Computed values

DFT (r2SCAN) gives CaPt8Sc3 (R3m, no. 160) a mean Bader basin volume (Ca) of 12.3 Å³, a mean Bader basin volume (Sc) of 11.5 Å³ and a mean Bader basin volume (Pt) of 20.7 Å³.